Simulation summary

optB88-vdW//r2SCAN+rVV10 gives the reaction O-[C4H12NSi]* + Hf(NMe2)4 → O-Hf(NMe2)3* + [C4H12NSi]NMe2 (Hf(NMe2)4 = tetrakis(dimethylamido)hafnium) at a full inhibitor layer of bis(dimethylamino)dimethylsilane (bound by SiMe2(NMe2)2 + H* → SiC4H12N* + C2H7N; 1.7 per nm²), less one molecule per cell, on amorphous HfO₂ with 6.7×10¹⁴ OH/cm² (1.19 nm² cell) (remark: not checked against measurements; from a constrained structure, not a true saddle; one patch of a glass that a learned potential made) an E_TS − E(separated reactants) of -0.44 eV and a surface reaction barrier starting from the adsorbed state of 1.27 eV.
optB88-vdW//r2SCAN+rVV10 gives the reaction [C4H9O3P]H* + Ru(EtCp)2 → [C4H9O3P]Ru(EtCp)* + EtCpH (Ru(EtCp)2 = bis(ethylcyclopentadienyl)ruthenium) at a full inhibitor layer of butylphosphonic acid (bound by BuPO3H2 + OH* → PC4H10O3* + H2O; 0.7 per nm²) on methylated amorphous SiO₂ with 2.8 × 10¹⁴ Si-CH₃/cm² and 1.4 × 10¹⁴ OH/cm² (SiOCH model) (1.45 nm² cell) (remark: not checked against measurements; one patch of a glass that a learned potential made; the slab may have a lower form) an E_TS − E(separated reactants) of 0.76 eV, a surface reaction barrier starting from the adsorbed state of 1.92 eV, a reaction energy with the products still adsorbed, referenced to the separated reactants of -0.27 eV and an E(separated products) − E(separated reactants) of 1.22 eV.
rev-vdW-DF2//r2SCAN+rVV10 gives the reaction HfCl4 → HfCl3* + Cl* at a full inhibitor layer of pyridine (bound by pyridine → pyridine*; 2.5 per nm²), less one molecule per cell, on bare Ru(0001) (1.57 nm² cell) (remark: not checked against measurements; an unconfirmed saddle; the inhibitors move aside, over an unknown barrier) an E_TS − E(separated reactants) of -1.87 eV, a surface reaction barrier starting from the adsorbed state of 0.80 eV and an inhibitor-induced shift in transition-state energy (inhibited minus uninhibited surface, each at its best site) of 0.45 eV.
r2SCAN on r2SCAN+rVV10 geometries predicts that the reaction Si-O + H2 → Si-H + H-O of one molecule with one Si-O bond in SiO₂ glass with six Si atoms per OH group (represented by Si₃₆O₇₅H₆) (at one 1.61 Å bond picked as typical, with the attacked Si bonded to 4 O, and the leaving O to 2 Si at an angle of 134° to the bond) (remark: barely checked against measurements; the glass is a bond-switching model; probably about 0.2 eV too low, to judge by coupled cluster on molecules) has a ΔE‡ (relative to the separated gas molecule and glass) of 2.73 eV and an activation energy relative to the molecule's lowest-energy state next to the bond of 2.74 eV.
optB88-vdW//r2SCAN+rVV10 gives the reaction N-H* + RuCpEt(CO)2 → N-RuEt(CO)2* + CpH (RuCpEt(CO)2 = dicarbonyl(cyclopentadienyl)(ethyl)ruthenium) at a full inhibitor layer of acetic acid (bound by AcOH + NH2* → C2H3O2* + NH3; 4.3 per nm²), less one molecule per cell, on a-Si₃N₄ with 4.3 NH₂/nm² and 4.3 NH/nm² (1.16 nm² cell) (remark: not checked against measurements; its edge-sharing tetrahedra may be unusually reactive; one patch of a glass that a learned potential made; the slab has a lower form) an E_TS − E(separated reactants) of 1.37 eV, a surface reaction barrier starting from the adsorbed state of 2.40 eV, an inhibitor-induced shift in transition-state energy (inhibited minus uninhibited surface, each at its best site) of 0.75 eV, a reaction energy with the products still adsorbed, referenced to the separated reactants of 0.81 eV and an E(separated products) − E(separated reactants) of 1.22 eV.
rev-vdW-DF2//r2SCAN+rVV10 gives the reaction HfCp(NMe2)3 → C11H22HfN3* + H* (by C-H scission; HfCp(NMe2)3 = (cyclopentadienyl)tris(dimethylamido)hafnium) at a full inhibitor layer of HCOOH (bound by HCOOH → CHO2* + ½ H2; 7.4 per nm²), less one molecule per cell, on clean W(110) (1.48 nm² cell) (remark: not checked against measurements) an E_TS − E(separated reactants) of 0.19 eV, a surface reaction barrier starting from the adsorbed state of 1.05 eV and an inhibitor-induced shift in transition-state energy (inhibited minus uninhibited surface, each at its best site) of 2.86 eV.
rev-vdW-DF2 on r2SCAN+rVV10 geometries predicts that the reaction Hf-O + HCl → Hf-Cl + H-O of one molecule with one Hf-O bond in a-HfSiO₄ (mean over 2 typical bonds) (remark: barely checked against measurements; a learned potential made the glass; probably about 0.2 eV too low, to judge by coupled cluster on molecules; the search is unsure in glasses with a metal; many such bonds gave no path; the molecule may have easier ways to react; at some sites the attacked bond doesn't fully break) has a ΔE‡ (relative to the separated gas molecule and glass) of 0.86 eV.
rev-vdW-DF2 on r2SCAN+rVV10 geometries predicts that the reaction Si-N + H2O → Si-OH + H-N of one molecule with one Si-N bond in hydrogenated amorphous silicon carbonitride (SiCN:H) with 39% H (modelled as Si36N22C28H54) (at one 1.77 Å bond picked for a low transition state, with the attacked Si bonded to 2 N and 2 C, and the leaving N to 1 H and 2 Si at angles of 116° and 118° to the bond) (remark: barely checked against measurements; the glass is a bond-switching model; probably about 0.2 eV too low, to judge by coupled cluster on molecules; leaves out any barrier to the bond's final parting) has a ΔE‡ (relative to the separated gas molecule and glass) of 0.42 eV and an activation energy relative to the molecule's lowest-energy state next to the bond of 0.83 eV.
rev-vdW-DF2 on r2SCAN+rVV10 geometries predicts that the reaction Si-C + NH3 → Si-NH2 + H-C of one molecule with one Si-C bond in amorphous SiOCN (hydrogen content 11 at.%, cell composition Si₄₀O₄₀N₁₈C₁₀H₁₄) (mean over 3 typical bonds) (remark: barely checked against measurements; the glass is a bond-switching model; probably about 0.2 eV too low, to judge by coupled cluster on molecules) has a ΔE‡ (relative to the separated gas molecule and glass) of 2.16 eV.
PBE0-D3(BJ) on r2SCAN+rVV10 geometries gives the reaction Si-CH3 + H2 → Si-H + CH4 of one molecule with one Si-CH3 bond in OSG (SiCOH) with two methyl groups per three Si atoms (modeled as Si₂₇C₁₈O₄₅H₅₄) (at one 1.83 Å bond picked for a low transition state, with the attacked Si bonded to 3 O and 1 C, and the leaving C to 3 H and 1 Si at angles of 110°, 111° and 113° to the bond) (remark: barely checked against measurements; the glass is a bond-switching model; other bonds change too; probably about 0.2 eV too low, to judge by coupled cluster on molecules) a ΔE‡ (relative to the separated gas molecule and glass) of 2.83 eV and an activation energy relative to the molecule's lowest-energy state next to the bond of 2.88 eV.
optB88-vdW//r2SCAN+rVV10 gives the reaction Mo(NMe2)4 → Mo(NMe2)3* + NMe2* (Mo(NMe2)4 = tetrakis(dimethylamido)molybdenum) at a full inhibitor layer of aniline (bound by aniline → C6H6N* + ½ H2; 2.6 per nm²), less one molecule per cell, on clean Mo(110) (1.54 nm² cell) (remark: not checked against measurements; an unconfirmed saddle) an E_TS − E(separated reactants) of 0.23 eV and an inhibitor-induced shift in transition-state energy (inhibited minus uninhibited surface, each at its best site) of 4.07 eV.
optB88-vdW//r2SCAN+rVV10 gives the reaction [C4H10O3P]* + HfCl4 → Cl* + [C4H10O3P]HfCl3* at a full inhibitor layer of butylphosphonic acid (bound by BuPO3H2 → PC4H10O3* + ½ H2; 5.4 per nm²) on bare Cu(111) (1.48 nm² cell) (remark: not checked against measurements; a higher saddle may lie on the way; an inhibitor lifts off the surface, over an unknown barrier; includes a rearrangement of the surface; the top may be a constrained point on the way into the layer) an E_TS − E(separated reactants) of 0.66 eV.